Calculated properties

According to r²SCAN, HfGa$_2$O$_5$ in Cmcm has a crystallographic density D$_x$ of 6.910 g/cm3, a mean nearest-neighbour distance of 1.931 Å, a cell parameter a of 3.700 Å, a b-axis length of 9.926 Å, a unit cell dimension c of 10.42 Å and an average of the 6 shortest interatomic distances from the Hf site of 2.079 Å.
According to r²SCAN, AlInPSb in Pm has a crystallographic density D$_x$ of 4.501 g/cm3, a mean nearest-neighbour distance of 2.506 Å, a cell parameter a of 6.961 Å, a b-axis length of 4.232 Å, a unit cell dimension c of 7.378 Å and a cell angle beta (conventional cell) of 90.86 °.
At the r²SCAN level, PtV$_2$Nb$_2$ in Pm (Pm-type order, 52% pairs of dissimilar atoms) shows a crystallographic density D$_x$ of 10.35 g/cm3, a mean nearest-neighbour distance of 2.619 Å, a cell parameter a of 5.229 Å, a b-axis length of 4.410 Å, a unit cell dimension c of 6.860 Å and a cell angle beta (conventional cell) of 101.6 °.
At the r²SCAN level, Hg2ZnSSe2 in Cmc21 shows a crystallographic density D$_x$ of 7.025 g/cm3, a mean nearest-neighbour distance of 2.460 Å, a cell parameter a of 12.60 Å, a b-axis length of 7.237 Å, a unit cell dimension c of 6.807 Å and an average of the 4 shortest interatomic distances from the Hg site of 2.652 Å.
According to GGA-PBEsol, Al$_8$Ta in I4/mmm has a crystallographic density D$_x$ of 4.540 g/cm3, a mean nearest-neighbour distance of 2.786 Å, a cell parameter a of 8.701 Å, a unit cell dimension c of 3.834 Å and an average of the 12 shortest interatomic distances from the Al site of 2.842 Å.
In the lab, unstrained FeSi (P213) shows a density of 6.1 g/cm³ (300 K). At the HSE level, naquite (iron monosilicide) (uniaxially strained by +1.5% along [110]) shows a crystallographic density D$_x$ of 6.564 g/cm3, a mean nearest-neighbour distance of 2.245 Å, a shortest center-to-vertex distance in the Fe coordination polyhedron of 2.236 Å, a longest Fe–neighbour distance in the first coordination sphere of 2.716 Å and an avg. transverse strain ε$_T$ of -0.298 %.
At the GGA-PBEsol level, Mg2MnWO6 in P21/c shows a crystallographic density D$_x$ of 6.103 g/cm3, a mean nearest-neighbour distance of 1.962 Å, a cell parameter a of 5.107 Å, a b-axis length of 5.305 Å, a unit cell dimension c of 9.220 Å and a cell angle beta (conventional cell) of 123.4 °.
According to r²SCAN, In$_2$GeS$_4$ in I-4m2 has a crystallographic density D$_x$ of 4.723 g/cm3, a mean nearest-neighbour distance of 2.549 Å, a cell parameter a of 5.412 Å, a unit cell dimension c of 10.34 Å and a mean distance between the S site and its first-shell neighbors of 2.659 Å.
According to r²SCAN, Mg2YbWO6 in R3 has a crystallographic density D$_x$ of 7.538 g/cm3, a mean nearest-neighbour distance of 1.979 Å, a cell parameter a of 5.247 Å, a unit cell dimension c of 13.90 Å and an average of the 6 shortest interatomic distances from the Yb site of 2.317 Å.
According to r2SCAN+D3(BJ), Y$_2$SSe$_2$ in R3m has a crystallographic density D$_x$ of 4.476 g/cm3, a mean nearest-neighbour distance of 2.747 Å, a cell parameter a of 4.091 Å, a unit cell dimension c of 28.25 Å and an average of the 6 shortest interatomic distances from the Y site of 2.850 Å.
According to r²SCAN, Li2BaPH in Cmcm has a crystallographic density D$_x$ of 3.441 g/cm3, a mean nearest-neighbour distance of 2.296 Å, a cell parameter a of 4.284 Å, a b-axis length of 11.52 Å, a unit cell dimension c of 7.168 Å and an average of the 4 shortest interatomic distances from the Ba site of 2.897 Å.
At the r²SCAN level, PtLaPO in P4/nmm shows a crystallographic density D$_x$ of 8.749 g/cm3, a mean nearest-neighbour distance of 2.401 Å, a cell parameter a of 4.216 Å, a unit cell dimension c of 8.135 Å and an average of the 4 shortest interatomic distances from the P site of 2.400 Å.
At the r²SCAN level, Pd$_3$ZrSi$_5$ in Imm2 shows a crystallographic density D$_x$ of 5.963 g/cm3, a mean nearest-neighbour distance of 2.502 Å, a cell parameter a of 4.107 Å, a b-axis length of 12.48 Å, a unit cell dimension c of 5.985 Å and an average of the 10 shortest interatomic distances from the Zr site of 2.831 Å.
When TiC (Fm-3m) is measured, the density is 4.94 g/cm³ (theoretical density). According to r²SCAN, titanium monocarbide (TiC) in Cmmm has a crystallographic density D$_x$ of 4.675 g/cm3, a mean nearest-neighbour distance of 2.125 Å, a cell parameter a of 3.121 Å, a b-axis length of 4.722 Å, a unit cell dimension c of 2.886 Å and an average of the 12 shortest interatomic distances from the C site of 2.574 Å.
According to r²SCAN, Al$_3$CuNi$_4$ in Pmmm has a crystallographic density D$_x$ of 6.842 g/cm3, a mean nearest-neighbour distance of 2.444 Å, a cell parameter a of 3.018 Å, a b-axis length of 3.906 Å, a unit cell dimension c of 7.810 Å and an average of the 12 shortest interatomic distances from the Ni site of 2.566 Å.
According to r²SCAN, GaPtSr in P2$_1$3 has a crystallographic density D$_x$ of 7.762 g/cm3, a mean nearest-neighbour distance of 2.676 Å, a cell parameter a of 6.706 Å and an average of the 3 shortest interatomic distances from the Ga site of 2.439 Å.